Calculated properties

When NbAuZn$_2$ (P4/mmm) is calculated with r2SCAN, the real part of the dielectric constant at a wavelength of 633 nm is -4.1 and the imaginary part of the dielectric function at 633 nm is 17.